Computed values

EAM (force field) gives PdAu₂Fe₄ in Cmmm, No. 65 (remark: without LO-TO splitting) a top zone-centre optical mode of 265 cm^-1. DFT-r2SCAN predicts that Y₄SeO₂ in R3̄m, No. 166 has an electronic density of states near the Fermi level (within about 0.2 eV) of 0.431 states/eV per atom, a GH of 54.52 GPa, a Young's modulus (Voigt–Reuss–Hill average) of 136.7 GPa, an elastic tensor component C11 of 170.2 GPa, an elastic tensor component C12 of 53.12 GPa and an elastic tensor component C13 of 55.86 GPa.